{"compound": "monoclinic Y₂PtSi₂ (201̄) surface", "space_group": "C2/m", "method": "r2SCAN meta-GGA", "γ_surf [J/m^2]": 1.02}
{"compound": "orthorhombic La₃Mn₄Sn₄ (001) surface", "space_group": "Immm", "method": "r2SCAN meta-GGA", "γ_surf [J/m^2]": 1.13}
{"compound": "SrNi2GeAs", "space_group": "I4mm", "system": "(103) surface, no spin", "method": "GGA-PBEsol", "γ_surf [J/m^2]": 0.88}
{"compound": "orthorhombic MgNiGe (112) surface", "space_group": "Pnma", "system": "no spin", "method": "r2SCAN meta-GGA", "γ_surf [J/m^2]": 1.18}
{"compound": "HfMnSb2", "space_group": "P-3m1", "system": "(01-11) surface", "method": "r2SCAN meta-GGA", "γ_surf [J/m^2]": 0.85}
{"compound": "Sc3Au5", "space_group": "P4/mmm", "system": "(110) surface", "method": "r2SCAN meta-GGA", "γ_surf [J/m^2]": 1.18}
{"compound": "tetragonal Na₃PS₄ (100) surface", "space_group": "P4̄2₁c", "method": "r2SCAN meta-GGA", "γ_surf [J/m^2]": 0.32}
{"compound": "NaCrF4", "space_group": "P21/c", "system": "(100) surface", "method": "r2SCAN+U", "γ_surf [J/m^2]": 0.29}
{"compound": "orthorhombic LuNiC₂ (111) surface", "space_group": "Amm2", "system": "no spin", "method": "r2SCAN meta-GGA", "γ_surf [J/m^2]": 1.61}
{"compound": "cubic ordered Cd₀.₂₅Zn₀.₇₅S (110) surface", "space_group": "P4̄3m", "method": "r2SCAN meta-GGA", "γ_surf [J/m^2]": 0.51}
{"compound": "orthorhombic FeSi₂ (110) surface", "space_group": "Cmce", "system": "no spin", "method": "r2SCAN meta-GGA", "γ_surf [J/m^2]": 1.91}
{"compound": "Si2ON2", "space_group": "Cmc21", "system": "(010) surface", "method": "r2SCAN+rVV10", "γ_surf [J/m^2]": 2.42}
{"compound": "orthorhombic KBaPS₄ (010) surface", "space_group": "Pnma", "method": "r2SCAN meta-GGA", "γ_surf [J/m^2]": 0.26}
{"compound": "orthorhombic CdGeN₂ (010) surface", "space_group": "Pna2₁", "method": "r2SCAN+rVV10", "γ_surf [J/m^2]": 1.85}
{"compound": "Cr2Th3N6", "space_group": "I4/mmm", "system": "(107) surface", "method": "r2SCAN meta-GGA", "γ_surf [J/m^2]": 1.61}
{"compound": "Cu3Au-type ZrIr₃ (110) surface", "method": "r2SCAN meta-GGA", "γ_surf [J/m^2]": 2.87}
{"compound": "Cu2AlBSe4", "space_group": "I-4", "system": "(103) surface", "method": "r2SCAN meta-GGA", "γ_surf [J/m^2]": 0.52}
{"compound": "Heusler Co2MnSb", "space_group": "Fm-3m", "system": "(110) surface", "method": "r2SCAN meta-GGA", "γ_surf [J/m^2]": 1.60}
{"compound": "Y2PtZn", "space_group": "P21/m", "system": "(11-2) surface", "method": "r2SCAN meta-GGA", "γ_surf [J/m^2]": 1.11}
{"compound": "Zr2Si", "space_group": "I4/mcm", "system": "(211) surface", "method": "r2SCAN meta-GGA", "γ_surf [J/m^2]": 2.07}
{"compound": "orthorhombic RbInTe (112) surface", "space_group": "Pnma", "method": "r2SCAN meta-GGA", "γ_surf [J/m^2]": 0.19}
{"compound": "orthorhombic Tm₂Ni₃In₅ (021) surface", "space_group": "Cmc2₁", "system": "no spin", "method": "r2SCAN meta-GGA", "γ_surf [J/m^2]": 1.18}
{"compound": "γ-P3N5", "space_group": "Imm2", "system": "(101) surface", "method": "r2SCAN meta-GGA", "remark": "may be polar", "γ_surf [J/m^2]": 1.72}
{"compound": "Ti2VO5", "space_group": "C2/c", "system": "(001) surface", "method": "r2SCAN meta-GGA", "γ_surf [J/m^2]": 1.36}
{"compound": "monoclinic Hf₂Bi (001) surface", "space_group": "C2/m", "method": "r2SCAN+D4", "γ_surf [J/m^2]": 0.77}
{"compound": "rhombohedral Mn₁₂Ge₅ (101̄1) surface", "space_group": "R32", "method": "r2SCAN meta-GGA", "γ_surf [J/m^2]": 1.36}
{"compound": "Ag6Al5", "space_group": "Cm", "system": "(112) surface", "method": "r2SCAN meta-GGA", "γ_surf [J/m^2]": 0.71}
{"compound": "cubic HfOS (221) surface", "space_group": "P2₁3", "method": "r2SCAN+rVV10", "γ_surf [J/m^2]": 1.23}
{"compound": "orthorhombic Mn₂Co₃Si (100) surface", "space_group": "Cmmm", "method": "r2SCAN meta-GGA", "γ_surf [J/m^2]": 2.29}
{"compound": "thortveitite-type In₂Si₂O₇ (110) surface", "method": "r2SCAN meta-GGA", "γ_surf [J/m^2]": 1.00}
{"compound": "orthorhombic YFe₂Al (001) surface", "space_group": "Pmma", "method": "r2SCAN meta-GGA", "γ_surf [J/m^2]": 1.09}
{"compound": "monoclinic Rb₂Ba₂O₃ (101) surface", "space_group": "C2/m", "method": "r2SCAN meta-GGA", "γ_surf [J/m^2]": 0.30}